Computed values

Ta6NiAs2 (P-62m)
functional: PBEsol+DMFT
maximum long-time d-shell magnetic moment in the paramagnetic phase: 0.053 μB
largest instantaneous d-shell magnetic moment: 1.088 μB
mass enhancement m*/m: 1.024

NiAl4 (I4/m)
functional: PBEsol+DMFT
maximum long-time d-shell magnetic moment in the paramagnetic phase: 0.055 μB
largest instantaneous d-shell magnetic moment: 0.988 μB
mass enhancement m*/m: 1.103

RuCoPbO6 (P312), under uniaxial strain of -2.25% in the [0001] direction
functional: PBEsol+DMFT
maximum long-time d-shell magnetic moment in the paramagnetic phase: 1.329 μB
largest instantaneous d-shell magnetic moment: 2.062 μB

Ti3Co5Al4 (Pmm2), under biaxial strain of +4.5% in the (010) plane
functional: PBEsol+DMFT
maximum long-time d-shell magnetic moment in the paramagnetic phase: 0.303 μB
largest instantaneous d-shell magnetic moment: 1.678 μB

Zr3NiO (Cmcm)
functional: PBEsol+DMFT
maximum long-time d-shell magnetic moment in the paramagnetic phase: 0.048 μB
largest instantaneous d-shell magnetic moment: 1.059 μB
mass enhancement m*/m: 1.057

Ti6W5Al (Immm)
functional: PBEsol+DMFT
maximum long-time d-shell magnetic moment in the paramagnetic phase: 0.115 μB
largest instantaneous d-shell magnetic moment: 1.602 μB
mass enhancement m*/m: 1.070

PtRhNi (P3m1)
functional: PBEsol+DMFT
maximum long-time d-shell magnetic moment in the paramagnetic phase: 0.430 μB
largest instantaneous d-shell magnetic moment: 1.308 μB
mass enhancement m*/m: 1.612

CrAuTe4 (P2/m)
functional: PBEsol+DMFT
maximum long-time d-shell magnetic moment in the paramagnetic phase: 3.252 μB
largest instantaneous d-shell magnetic moment: 3.486 μB